According to LDA, Pb2TeBr2 (R-3m, no. 166) has a calculated band gap of 1.49 eV.
According to evGW0@r2SCAN, Al2MnTe4 (I-42m, no. 121) (under +1.12% shear between [001] and [110]) has a calculated band gap of 2.57 eV.